Simulation summary

[r²SCAN] gold in Fm-3m, O_i, ground-state site, O–Au coordination number 4, oxygen uptake from H2O with H2 evolution (remark: this method missed its lab check on heats of solution): solution energy (without zero-point energy) = 3.68 eV, solution energy (with zero-point energy) = 3.45 eV
[r2SCAN+rVV10] H/Si(110) at a coverage of one H on every top-layer Si atom, etch step (*Si)(*SiH)2Si(OH) + H2O(g) → (*Si)(*SiH)Si(OH)2 + *SiH2 (H2O breaking the Si-Si chain bond), simulation box with 1.25 nm² in-plane area: length of the new Si-O bond in the product = 1.65 Å, length of the new Si-H bond in the product = 1.49 Å